DFT results

| Crystal | Space group | Case | Method | Remark | Result |
|---|---|---|---|---|---|
| NiAuSn | F-43m, No. 216 | - | AM05 | - | volume 19 Å3/atom |
| C2P2Te3 | Pnma, No. 62 | - | r2SCAN+rVV10 | - | computed direct band gap 0.614 eV |
| Si2GeC3 | Cm, No. 8 | +1.6% (100) biaxial strain | mTASK | - | computed direct band gap 2.353 eV |
| Li2GeTe3 | P1, No. 1 | - | PBEsol | - | ρ 4.756 g/cm³; average distance from each atom to its closest neighbor 2.689 Å; lattice constant a 6.663 Å; b lattice parameter 6.962 Å; c-axis lattice parameter 8.193 Å |
| Ta3C | Cmcm, No. 63 | - | r2SCAN | - | ρ 15.96 g/cm³; average distance from each atom to its closest neighbor 2.390 Å; lattice constant a 3.238 Å; b lattice parameter 9.414 Å; c-axis lattice parameter 7.577 Å; average distance from the Ta site to its first coordination shell 2.773 Å |
| Tl3TeO3F3 | R3 | - | AK13 | doubtful | hole effective mass (harmonic mean over directions) 5.029 mₑ |
| NiWSe4 | P2/c, No. 13 | uniaxial strain ∥ [100]: +1.5%, transverse dimensions constant | SevenNet-l3i5 (machine-learned potential) | - | E_strain 1.652 meV per atom; σ (uniaxial, tension positive) 1.791 GPa |
| In2ZnN | Cmcm | +1.5% uniaxial strain along [100] | r2SCAN | - | electronic density of states near the Fermi level (within about 0.2 eV) 0.198 states/eV per atom; E_strain 1.312 meV per atom; σ (uniaxial, tension positive) 1.824 GPa |